r2SCAN+rVV10 run on α-cristobalite SiO2(101) surface with 4.9 single silanol groups per nm², gain peak (mostly the antisymmetric C-H stretch of CH3 bonded to O) in the infrared difference spectrum (after less before, reacting groups only, field normal to the surface, 20 cm-1 line width) of the step O-H* + Si(nPr)(OMe)3 → O-Si(OMe)3* + C3H8, slab model with a cell area of 1.6 nm² (remark: such values missed their lab check in r2SCAN+rVV10; the product may have lower forms) finished: harmonic normal-mode frequency = 3110 cm-1